Relaxed structures from a DFT study of these cases:
- an O vacancy with added H near the interface of amorphous Al2O3 on amorphous InGaZnO4
- an O vacancy near the interface of amorphous Al2O3 on amorphous InGaZnO4

They can include metastable forms and reference structures, such as a clean host or a free molecule. Learned potentials proposed many of the starting structures, and made any amorphous part.

A periodic cell (Al52Ga20HIn20O157Zn20, charge +3), relaxed in r2SCAN:
270
Lattice="11 0 0 0 11 0 0 0 25.6374" pbc="T T T"
O 7.504 9.255 0.169
O 0.277 9.993 0.36
In 2.543 3.912 0.493
Zn 3.407 0.558 0.674
O 5.753 7.126 0.665
Zn 6.391 10.598 0.825
Ga 5.651 5.246 1.107
In 3.665 7.541 1.06
O 1.508 7.779 1.138
In 9.351 9.005 1.095
O 5.802 3.18 1.165
O 9.125 4.442 1.257
O 3.809 5.386 1.272
In 0.173 6.17 1.286
Zn 10.679 3.116 1.489
O 10.774 1.202 1.628
O 3.389 9.813 1.568
O 2.969 2.189 1.655
Zn 1.524 9.648 1.904
O 0.913 4.41 2.224
O 5.672 0.205 2.445
Ga 5.966 2.033 2.545
O 9.66 7.251 2.515
O 8.81 10.26 2.655
O 6.469 5.504 2.833
Zn 8.47 5.565 2.931
Ga 10.305 0.241 3.119
O 4.392 7.698 3.084
O 7.592 1.762 3.323
Ga 2.943 2.016 3.473
O 0.393 9.682 3.464
O 1.134 6.686 3.607
In 4.269 9.857 3.551
O 4.764 2.583 3.877
Ga 10.739 7.87 3.941
Zn 5.104 4.641 4.019
Ga 1.408 4.837 3.983
O 2.846 0.319 4.104
Zn 8.922 2.744 4.084
O 9.41 4.502 4.312
Zn 2.954 7.089 4.259
In 6.111 7.313 4.333
In 7.459 10.799 4.256
O 1.758 3.002 4.425
O 3.305 5.165 4.528
O 10.225 1.337 4.608
O 6.019 9.371 4.582
Zn 1.567 10.119 5.032
O 7.984 6.915 5.082
O 2.988 8.808 5.12
O 6.389 4.091 5.419
Ga 5.667 2.411 5.625
Zn 0.243 2.865 5.702
O 10.715 8.095 5.715
O 8.788 10.111 5.739
O 6.72 0.982 5.903
O 0.91 4.932 5.876
In 8.342 5.04 6.034
O 5.098 6.776 6.141
In 2.829 4.107 6.398
O 4.107 2.337 6.586
In 8.776 8.24 6.716
In 9.876 0.507 6.798
Zn 0.384 6.561 6.758
O 0.944 10.746 6.757
In 3.988 8.336 6.921
O 9.728 2.655 7.02
Zn 2.739 0.916 7.113
O 1.539 2.563 7.208
O 4.25 10.444 7.291
O 9.51 6.277 7.417
Zn 5.693 5.514 7.523
O 1.855 7.684 7.594
In 6.486 10.851 7.683
O 7.43 4.518 7.845
O 7.053 8.808 7.826
Ga 0.912 9.277 7.914
O 4.055 4.528 8.02
O 8.468 0.46 8.392
In 8.088 2.623 8.549
O 10.195 8.953 8.494
O 6.084 1.913 8.58
Ga 4.42 2.743 8.557
In 0.273 3.089 8.781
O 4.262 8.366 9.037
O 3.35 1.21 9.118
Zn 8.578 5.605 9.062
Ga 3.948 10.27 9.193
O 2.033 9.8 9.343
O 10.968 1.083 9.359
O 5.99 6.155 9.394
O 9.512 3.9 9.634
Zn 2.363 7.672 9.58
In 6.351 8.223 9.714
O 5.726 10.459 9.854
Zn 1.654 0.554 10.067
O 1.685 3.876 10.056
Ga 10.054 8.008 10.112
O 8.393 7.146 10.253
In 9.408 0.267 10.445
O 4.586 3.425 10.388
Ga 4.774 5.289 10.446
O 0.587 7.059 10.404
Zn 6.086 1.371 10.551
O 7.996 1.812 10.66
O 3.261 6.428 10.766
Ga 2.927 2.986 11.18
O 9.834 9.431 11.342
In 1.377 5.444 11.529
O 2.168 1.405 11.686
In 9.256 3.174 11.685
O 3.4 9.34 11.836
Zn 7.533 6.356 11.971
Ga 4.25 7.522 12.03
O 5.926 8.49 11.97
O 5.431 5.949 12.114
O 5.209 1.244 12.242
O 10.145 1.252 12.413
O 10.818 4.348 12.374
O 7.974 4.583 12.415
Zn 5.018 10.344 12.357
O 2.856 4.236 12.495
Ga 0.927 1.259 13.013
Ga 9.835 8.851 13.121
O 8.313 7.737 13.242
Ga 2.258 9.076 13.282
O 0.546 8.095 13.449
Zn 4.33 4.877 13.465
O 3.209 7.348 13.529
Ga 5.936 2.031 13.697
O 7.803 2.214 13.834
Ga 6.712 8.457 13.792
O 1.367 10.682 13.833
O 6.265 10.211 14.046
O 5.837 3.821 14.061
Al 0.05 4.118 14.101
Al 7.712 4.09 14.088
O 0.823 2.541 14.296
O 1.202 5.412 14.363
O 9.489 9.938 14.558
In 9.244 1.037 14.784
O 9.437 3.985 14.863
Al 0.735 7.013 14.87
O 3.114 9.297 15.039
O 7.388 5.584 15.062
O 5.681 7.625 15.193
O 4.053 5.718 15.317
Al 3.696 7.578 15.322
O 5.279 1.445 15.364
Al 1.872 10.421 15.574
O 10.184 7.218 15.659
Al 6.152 10.934 15.653
O 2.956 3.375 15.767
Al 5.748 5.661 15.835
Al 2.351 5.062 15.917
Al 8.607 6.454 16.046
Al 1.292 2.477 16.087
O 2.03 7.013 16.065
Al 9.747 8.977 16.094
O 7.798 0.257 16.229
O 2.155 0.965 16.248
O 8.106 8.215 16.299
O 0.429 9.627 16.318
O 10.418 1.839 16.375
Al 4.496 2.758 16.364
O 0.564 4.164 16.462
Al 9.748 3.546 16.699
O 5.647 4.088 16.793
O 5.509 9.776 16.787
Al 6.428 8.196 16.913
O 7.994 2.791 17.187
O 8.861 5.128 17.231
O 4.071 7.7 17.29
O 6.59 6.365 17.366
Al 7.209 4.304 17.602
O 2.669 10.143 17.679
Al 7.856 1.143 17.754
O 2.544 5.183 17.755
Al 4.165 9.355 17.826
O 4.201 1.891 17.868
Al 2.616 6.904 18.021
Al 0.92 9.566 18.026
Al 2.562 1.007 18.103
O 1.442 2.46 18.081
Al 1.095 4.281 18.392
O 10.078 9.049 18.442
O 6.433 0.541 18.648
O 10.183 3.429 18.572
O 1.303 7.956 18.574
O 6.733 8.488 18.693
O 0.775 0.133 18.846
O 9.266 0.796 18.751
Al 10.83 1.763 18.76
O 0.062 5.701 18.844
Al 7.162 6.767 19.101
Al 9.415 5.001 19.225
Al 10.62 7.391 19.217
O 7.41 4.685 19.331
Al 5.019 1.478 19.397
O 8.886 6.795 19.367
O 4.557 9.37 19.596
Al 9.445 10.261 19.599
Al 6.372 9.969 19.733
O 3.302 0.844 19.863
O 3.254 6.872 19.862
O 1.898 4.145 20.169
O 5.823 6.338 20.231
O 5.869 2.776 20.384
O 0.397 1.819 20.523
O 7.96 10.201 20.486
Al 4.855 7.78 20.613
Al 0.945 0.085 20.706
Al 6.077 4.591 20.674
Al 2.977 5.365 20.834
O 2.084 9.672 20.753
O 5.527 0.308 20.901
O 0.164 7.42 20.921
Al 3.735 10.446 20.941
O 9.707 4.739 21.011
O 10.407 10.261 21.042
Al 1.952 7.878 21.116
Al 1.33 2.98 21.378
O 6.214 8.715 21.403
O 4.374 4.557 21.632
Al 6.488 1.649 21.676
Al 0.175 5.725 21.765
O 3.684 8.231 21.901
O 1.956 6.208 21.971
Al 7.579 9.544 22.068
O 8.166 2.187 22.157
Al 8.719 3.922 22.199
O 7.104 4.753 22.188
O 2.68 2.361 22.412
O 1 0.276 22.527
O 0.577 3.996 22.556
Al 10.559 10.21 22.832
O 3.797 10.881 22.79
Al 4.094 3.283 22.866
O 8.983 9.009 22.947
O 7.058 0.058 23.052
O 5.518 2.193 23.099
Al 2.392 0.833 23.312
O 10.369 6.072 23.288
O 0.418 8.774 23.511
Al 6.62 5.666 23.601
Al 9.957 7.689 23.644
Al 4.151 8.099 23.556
Al 8.355 1.23 23.701
O 5.388 6.843 23.687
Al 5.325 10.955 23.702
O 9.189 3.938 23.928
O 9.872 0.428 24.105
Al 10.986 4.27 24.174
O 5.381 9.255 24.242
O 7.828 6.891 24.297
O 4.038 3.437 24.635
O 2.866 8.169 24.722
O 1.982 0.746 24.991
O 6.575 4.59 25.018
H 8.435 6.568 24.983
Al 6.469 8.021 24.988
O 7.526 2.043 25.057
Al 5.651 2.593 25.055
Al 1.119 8.519 25.124
O 0.159 2.719 25.222
O 5.175 0.784 25.291
O 1.069 5.169 25.275
O 10.205 7.583 25.445
Al 0.21 0.875 25.463
Ga 8.218 3.723 25.485

A periodic cell (Al52Ga20HIn20O157Zn20, charge +1), relaxed in r2SCAN:
270
Lattice="11 0 0 0 11 0 0 0 25.6374" pbc="T T T"
O 7.453 9.637 0.202
O 10.905 10.203 0.441
In 2.653 3.9 0.453
O 5.761 7.142 0.532
O 1.299 7.603 0.506
Zn 3.595 0.389 0.727
In 9.342 8.845 0.805
Ga 5.74 5.269 1.036
O 5.791 3.271 1.088
In 3.673 7.476 1.054
In 0.086 6.13 1.184
O 3.884 5.368 1.346
Zn 1.347 9.401 1.28
Zn 7.048 0.015 1.388
O 3.198 9.552 1.539
O 3.171 2.183 1.682
Zn 10.753 3.115 1.669
O 0.029 1.271 1.764
O 8.887 3.774 1.756
O 1.057 4.474 2.047
O 5.2 0.204 2.147
Ga 5.476 2.022 2.359
O 8.713 10.175 2.502
O 9.665 6.998 2.569
O 6.501 5.538 2.813
Ga 10.3 0.063 2.906
O 7.237 1.5 2.941
Zn 8.494 5.451 3.036
O 4.428 7.654 3.076
O 0.383 9.549 3.299
O 1.25 6.73 3.426
Ga 2.755 1.97 3.452
Zn 8.657 2.65 3.463
In 4.173 9.825 3.47
Ga 1.5 4.88 3.841
O 4.605 2.601 3.895
Zn 5.107 4.635 3.912
Ga 10.778 7.806 3.855
O 2.782 0.312 4.164
O 1.523 3.014 4.29
Zn 3.017 7.056 4.263
In 6.138 7.334 4.292
In 7.542 10.796 4.268
O 9.806 1.174 4.357
O 9.357 4.188 4.416
O 6.025 9.413 4.412
O 3.311 5.111 4.503
Zn 1.468 10.031 4.899
O 7.947 6.792 5.106
O 2.945 8.782 5.089
O 6.32 4.042 5.371
Ga 5.557 2.377 5.554
Zn 10.942 3.207 5.555
O 10.681 8.04 5.64
O 0.911 5.035 5.737
O 8.74 9.994 5.742
O 6.678 0.992 5.832
In 8.261 4.887 6.035
O 5.065 6.812 6.103
In 2.738 4.067 6.354
In 9.822 0.594 6.478
O 4.021 2.294 6.568
Zn 0.347 6.564 6.742
In 8.736 8.14 6.681
O 0.864 10.734 6.659
In 3.904 8.325 6.899
Zn 2.59 0.942 7.034
O 9.636 2.683 6.96
O 1.37 2.605 7.1
O 4.212 10.427 7.233
O 9.488 6.216 7.419
Zn 5.612 5.522 7.486
O 1.762 7.717 7.594
In 6.413 10.809 7.577
O 7.043 8.784 7.824
O 3.993 4.505 7.945
O 7.33 4.494 7.852
Ga 0.835 9.326 7.894
O 8.43 0.462 8.128
In 8.03 2.576 8.488
Ga 4.367 2.731 8.529
O 6.031 1.875 8.562
O 10.123 9.018 8.56
In 0.228 3.066 8.8
O 4.179 8.372 9.009
O 3.265 1.198 9.051
Zn 8.541 5.519 9.061
Ga 3.887 10.286 9.124
O 1.968 9.806 9.324
O 10.951 1.091 9.446
O 5.885 6.159 9.357
O 9.403 3.789 9.615
Zn 2.295 7.649 9.571
In 6.273 8.204 9.689
O 5.681 10.43 9.77
O 1.715 3.908 9.97
In 9.335 10.954 9.967
Zn 1.63 0.528 10.141
Ga 10.004 7.911 10.108
O 8.338 7.081 10.224
O 4.545 3.432 10.347
O 0.522 6.961 10.354
Zn 6.079 1.273 10.514
Ga 4.71 5.296 10.46
O 8.03 1.515 10.573
O 3.216 6.456 10.786
Ga 2.887 3.013 11.167
O 9.789 9.397 11.259
In 1.264 5.376 11.561
O 2.169 1.425 11.711
In 9.148 2.856 11.708
O 3.375 9.397 11.871
Zn 7.537 6.311 11.975
Ga 4.218 7.555 12.017
O 5.89 8.527 11.95
O 10.931 3.746 12.124
O 5.441 5.967 12.094
O 5.23 1.26 12.225
O 8.115 4.556 12.386
Zn 4.99 10.371 12.402
O 2.889 4.27 12.478
O 10.151 1.156 12.777
Ga 0.972 1.324 13.101
Ga 9.811 8.95 13.06
O 8.304 7.785 13.183
O 0.56 8.295 13.409
Ga 2.285 9.167 13.363
Zn 4.335 4.92 13.496
O 3.256 7.38 13.544
O 0.653 5.606 13.639
Ga 5.943 2.064 13.684
O 7.805 2.225 13.773
Ga 6.699 8.473 13.765
Al 10.995 4.021 13.871
O 5.877 3.863 14.024
O 1.523 10.804 13.967
Al 7.756 4.101 14.057
O 6.258 10.229 14.061
O 1.026 2.674 14.33
O 9.499 9.961 14.537
Al 0.685 6.988 14.635
In 9.313 1.086 14.789
O 9.486 3.915 14.824
O 7.469 5.618 15.025
O 3.095 9.263 15.142
O 5.751 7.651 15.223
O 5.331 1.481 15.376
O 4.15 5.732 15.384
Al 3.651 7.541 15.357
O 10.222 7.25 15.563
Al 1.938 10.473 15.719
Al 6.199 10.962 15.673
O 1.985 6.787 15.765
O 3.074 3.444 15.872
Al 5.852 5.722 15.851
Al 8.667 6.502 16.034
Al 9.843 8.995 15.987
Al 1.385 2.578 16.108
O 7.852 0.305 16.228
Al 2.501 5.097 16.169
O 2.207 1.054 16.347
O 8.219 8.268 16.337
O 10.54 1.929 16.392
Al 4.601 2.78 16.427
O 0.711 4.302 16.434
O 0.431 9.711 16.42
Al 9.845 3.607 16.679
O 5.761 4.12 16.796
O 5.534 9.785 16.79
Al 6.541 8.265 16.916
O 8.098 2.804 17.196
O 8.921 5.161 17.192
O 3.978 7.696 17.326
O 6.674 6.435 17.363
Al 7.309 4.301 17.626
O 2.711 10.196 17.699
Al 7.939 1.159 17.782
Al 4.191 9.357 17.847
O 4.275 1.923 17.922
O 2.615 5.264 17.943
Al 0.971 9.62 18.142
Al 2.609 1.081 18.188
O 1.535 2.604 18.188
Al 2.776 6.929 18.412
Al 1.108 4.385 18.491
O 1.389 7.967 18.547
O 6.505 0.559 18.642
O 10.261 3.518 18.578
O 6.819 8.552 18.686
O 10.227 9.126 18.679
O 9.359 0.861 18.791
Al 10.909 1.856 18.805
O 0.061 5.784 18.804
O 0.876 0.263 18.898
Al 7.229 6.842 19.115
Al 9.447 5.081 19.244
O 7.51 4.701 19.339
Al 10.717 7.453 19.268
Al 5.089 1.488 19.447
O 8.947 6.859 19.398
O 4.604 9.352 19.608
Al 9.537 10.365 19.727
Al 6.427 9.986 19.763
O 3.349 0.867 19.927
O 3.407 6.846 20.082
O 5.929 6.378 20.23
O 5.926 2.802 20.394
O 1.725 4.485 20.454
O 8.021 10.254 20.516
O 0.465 1.968 20.599
Al 6.115 4.623 20.712
Al 4.922 7.78 20.75
Al 1.036 0.24 20.782
O 2.063 9.762 20.774
O 5.575 0.318 20.876
O 9.761 4.803 21.048
O 0.276 7.369 20.963
Al 3.78 10.41 21.013
Al 2.958 5.553 21.17
O 10.504 10.409 21.158
O 6.302 8.776 21.427
Al 1.325 3.122 21.544
O 4.347 4.537 21.575
Al 6.523 1.629 21.721
Al 1.718 8.256 21.72
Al 0.145 5.77 21.829
O 8.224 2.138 21.971
O 3.711 8.505 21.953
Al 8.75 3.838 22.112
Al 7.63 9.689 22.128
O 7.222 4.772 22.2
O 1.972 6.442 22.446
O 1.151 0.349 22.598
O 2.674 2.486 22.562
O 0.551 4.175 22.704
O 3.925 0.009 22.823
Al 4.171 3.363 22.883
O 7.06 0.167 23.049
O 5.243 6.539 23.046
O 9.122 9.249 22.994
Al 10.746 10.24 22.957
O 5.647 2.409 23.073
O 0.854 8.665 23.326
Al 2.524 0.886 23.435
O 10.204 6.416 23.354
Al 6.697 5.823 23.547
Al 4.402 7.961 23.457
Al 8.609 1.58 23.698
O 9.342 3.407 23.773
Al 5.418 10.899 23.805
Al 9.297 7.814 23.938
O 10.047 0.618 24.098
O 7.621 7.275 24.073
H 9.946 5.826 24.204
O 5.445 9.172 24.199
Al 1.597 7.109 24.316
Al 0.055 4.091 24.385
O 4.147 3.569 24.632
O 3.237 7.61 24.642
Al 5.738 2.603 24.99
O 6.806 4.802 25.038
O 1.35 5.329 24.951
O 2.077 0.641 25.102
O 7.585 2.145 25.083
O 5.148 0.9 25.205
Al 6.603 8.287 25.193
O 0.541 2.761 25.415
O 9.833 5.13 25.403
Al 0.318 0.89 25.559
Ga 8.369 3.847 25.561

A periodic cell (Al52Ga20HIn20O157Zn20, charge +1), relaxed in r2SCAN:
270
Lattice="11 0 0 0 11 0 0 0 25.6374" pbc="T T T"
O 7.415 9.64 0
O 9.722 5.151 0.34
O 0.888 7.817 0.388
In 2.733 3.961 0.497
O 5.891 7.145 0.593
Zn 3.532 0.401 0.686
In 9.357 9.021 0.702
O 10.791 10.719 0.786
O 5.808 3.168 1.029
In 3.841 7.541 1.035
Ga 5.834 5.225 1.065
O 3.974 5.412 1.337
Zn 1.266 9.509 1.289
Zn 6.896 10.85 1.317
In 0.263 6.19 1.431
O 3.149 9.581 1.502
O 8.998 2.868 1.551
O 3.225 2.183 1.652
Zn 10.89 2.962 1.695
O 5.222 0.254 2.106
O 1.134 4.405 2.138
Ga 5.308 2.096 2.426
O 8.601 10.411 2.355
O 0.677 1.415 2.493
O 9.651 7.193 2.567
Ga 10.318 0.189 2.78
O 6.525 5.518 2.834
O 4.42 7.728 3.071
Ga 2.334 1.852 3.284
Zn 8.435 5.853 3.309
O 0.339 9.613 3.283
Zn 8.545 2.762 3.448
O 1.191 6.75 3.399
O 6.883 1.839 3.494
In 4.173 9.893 3.47
O 4.452 2.757 3.918
Ga 1.521 4.885 3.93
Ga 10.75 7.923 3.888
Zn 5.1 4.67 3.956
O 2.829 0.344 4.193
Zn 2.98 7.125 4.239
O 9.576 1.143 4.279
O 9.311 4.345 4.266
O 6.056 9.496 4.327
In 7.556 10.941 4.274
In 6.088 7.425 4.366
O 1.626 3.061 4.495
O 3.307 5.24 4.534
Zn 1.469 10.095 4.879
O 7.918 6.793 5.1
O 2.923 8.813 5.091
Ga 5.613 2.353 5.39
O 6.247 4.126 5.504
Zn 0.031 3.241 5.688
O 10.704 8.063 5.674
O 8.738 9.957 5.688
O 0.93 5.067 5.793
O 6.688 0.993 5.962
In 8.296 4.795 6.045
O 5.077 6.878 6.143
In 2.814 3.99 6.302
In 9.771 0.614 6.385
O 4.102 2.261 6.578
O 0.838 10.774 6.644
In 8.74 8.152 6.695
O 9.531 2.742 6.792
Zn 0.353 6.582 6.779
In 3.842 8.321 6.934
Zn 2.654 0.941 7.019
O 1.383 2.617 7.19
O 4.184 10.412 7.258
Zn 5.639 5.44 7.4
O 9.48 6.227 7.401
O 1.749 7.751 7.62
In 6.409 10.825 7.634
O 7.075 8.816 7.849
O 4.003 4.492 7.944
O 7.373 4.478 7.886
Ga 0.824 9.371 7.886
O 8.501 0.479 8.114
In 8.067 2.564 8.48
Ga 4.415 2.719 8.509
O 6.072 1.868 8.63
O 10.13 9.03 8.59
In 0.318 3.093 8.911
O 4.168 8.379 9.046
O 3.299 1.2 9.077
Zn 8.564 5.523 9.056
Ga 3.888 10.289 9.152
O 5.893 6.169 9.29
O 1.952 9.824 9.331
O 10.975 1.143 9.56
O 9.454 3.782 9.596
Zn 2.282 7.678 9.603
In 6.275 8.192 9.674
O 5.691 10.42 9.8
O 1.793 3.95 10.032
In 9.374 10.941 9.952
Ga 10.018 7.912 10.134
Zn 1.672 0.543 10.162
O 8.357 7.07 10.232
O 4.588 3.445 10.348
Ga 4.726 5.308 10.391
O 0.535 6.964 10.386
Zn 6.112 1.286 10.535
O 8.068 1.497 10.579
O 3.23 6.45 10.784
Ga 2.962 3.023 11.201
O 9.795 9.398 11.28
In 1.313 5.39 11.599
O 2.215 1.444 11.731
In 9.178 2.848 11.697
O 3.394 9.392 11.846
Zn 7.557 6.301 11.965
Ga 4.241 7.547 11.998
O 5.909 8.521 11.956
O 10.945 3.763 12.132
O 5.467 5.963 12.052
O 5.238 1.262 12.227
O 8.136 4.546 12.387
Zn 5.022 10.365 12.367
O 2.908 4.256 12.535
O 10.17 1.162 12.793
Ga 0.992 1.34 13.09
Ga 9.824 8.956 13.078
O 8.327 7.772 13.2
Ga 2.305 9.166 13.334
O 0.579 8.299 13.409
Zn 4.384 4.936 13.467
O 3.272 7.378 13.527
Ga 5.965 2.063 13.674
O 0.68 5.606 13.672
O 7.822 2.225 13.781
Ga 6.718 8.469 13.756
Al 10.997 4.029 13.878
O 1.546 10.805 13.932
O 5.894 3.861 14.035
O 6.282 10.225 14.05
Al 7.772 4.097 14.057
O 0.999 2.665 14.347
Al 0.705 7.006 14.644
O 9.507 9.96 14.562
In 9.341 1.091 14.789
O 9.492 3.924 14.838
O 7.478 5.619 15.025
O 3.125 9.27 15.118
O 5.76 7.646 15.218
Al 3.674 7.544 15.332
O 5.341 1.478 15.358
O 4.157 5.733 15.372
O 10.245 7.263 15.574
Al 1.96 10.483 15.669
Al 6.218 10.963 15.652
Al 5.857 5.719 15.841
O 2.005 6.807 15.778
O 3.073 3.448 15.853
Al 8.693 6.504 16.007
Al 9.852 8.998 16.022
Al 1.384 2.591 16.111
Al 2.502 5.098 16.146
O 7.864 0.326 16.216
O 2.207 1.059 16.315
O 8.22 8.254 16.337
O 10.539 1.942 16.445
Al 4.617 2.798 16.379
O 0.706 4.314 16.433
O 0.467 9.714 16.374
Al 9.85 3.639 16.694
O 5.77 4.126 16.79
O 5.559 9.789 16.781
Al 6.543 8.247 16.907
O 8.1 2.842 17.214
O 8.933 5.193 17.195
O 3.991 7.705 17.306
O 6.66 6.42 17.378
Al 7.317 4.353 17.624
O 2.731 10.209 17.677
Al 7.945 1.189 17.755
Al 4.202 9.364 17.81
O 4.287 1.935 17.869
O 2.609 5.258 17.923
Al 2.623 1.096 18.135
Al 0.987 9.624 18.083
O 1.54 2.605 18.159
Al 2.758 6.933 18.348
Al 1.111 4.384 18.504
O 1.389 7.988 18.544
O 6.517 0.57 18.617
O 10.264 3.535 18.606
O 10.206 9.107 18.563
O 6.804 8.542 18.68
O 9.352 0.86 18.77
Al 10.906 1.855 18.751
O 0.066 5.79 18.829
O 0.883 0.251 18.858
Al 7.235 6.834 19.128
O 7.52 4.746 19.35
Al 9.461 5.092 19.318
Al 10.727 7.46 19.276
Al 5.109 1.521 19.38
O 8.953 6.879 19.451
O 4.596 9.378 19.592
Al 9.532 10.336 19.638
Al 6.433 9.998 19.729
O 3.369 0.911 19.868
O 3.398 6.831 20.006
O 5.943 2.836 20.336
O 5.926 6.398 20.263
O 1.728 4.43 20.424
O 8.037 10.207 20.478
O 0.457 1.953 20.56
Al 1.044 0.234 20.723
Al 6.114 4.651 20.717
Al 4.875 7.797 20.681
O 5.598 0.354 20.841
O 2.135 9.776 20.79
Al 3.807 10.495 20.919
O 0.301 7.376 20.971
O 10.538 10.338 21.041
O 9.752 4.829 21.146
Al 2.942 5.533 21.098
O 6.258 8.76 21.393
Al 1.292 3.104 21.548
O 4.351 4.56 21.551
Al 6.491 1.704 21.656
Al 1.794 8.222 21.7
Al 0.183 5.789 21.924
O 3.704 8.283 21.989
Al 7.662 9.534 22.048
O 8.209 2.103 22.091
Al 8.754 3.83 22.229
O 7.189 4.71 22.212
O 1.988 6.373 22.409
O 1.101 0.374 22.548
O 2.699 2.45 22.488
O 3.912 10.912 22.728
O 0.567 4.131 22.764
Al 10.763 10.125 22.802
Al 4.152 3.384 22.862
O 9.168 9.08 22.866
O 5.597 2.372 23.025
O 7.056 10.97 23.039
Al 2.544 0.849 23.328
O 0.908 8.727 23.261
O 5.234 6.318 23.409
Al 4.285 7.716 23.53
Al 8.359 1.137 23.641
Al 6.772 5.675 23.649
O 10.587 6.429 23.592
Al 5.366 10.699 23.743
O 9.262 3.789 23.922
Al 9.416 7.702 23.92
O 9.968 0.447 23.967
O 7.73 7.153 24.043
O 5.351 8.991 24.171
Al 1.356 7.121 24.339
Al 10.951 4.3 24.433
O 4.122 3.497 24.619
O 3.062 7.526 24.727
O 7.484 1.956 24.935
O 2.029 0.636 24.985
Al 5.653 2.452 24.957
O 5.043 0.761 25.089
Al 6.641 8.193 25.087
Al 0.278 0.956 25.194
O 6.96 4.763 25.18
O 1.315 5.314 25.156
O 0.318 2.742 25.359
Ga 8.34 3.516 25.612
H 9.155 5.852 25.625
